Simulation summary

Ba2AgO3 in Immm
functional: DFT (PBEsol)
E_f: -1.93 eV per atom

In2B5N7 in Cm
functional: DFT (PBEsol)
E_f: -0.53 eV per atom

Pt2Te in P63/mmc
functional: PET-OMat-S (machine-learned potential)
E_f: -0.17 eV per atom

GaAlPt3Ag in Pmc21
functional: HSE06 hybrid DFT
remark: doubtful: it includes the strain energy of another functional's geometry
E_f: -0.67 eV per atom

Sc4S in R-3m
functional: r2SCAN meta-GGA
E_f: -0.80 eV per atom

NiPt2CoFe6 in P4mm
functional: r2SCAN meta-GGA
E_f: -0.18 eV per atom

Nb3Te2Se4 in P1
functional: DFT-LDA
E_f: -0.75 eV per atom

Ni2ScP2 in I4/mmm
functional: DFT (PBEsol)
E_f: -1.05 eV per atom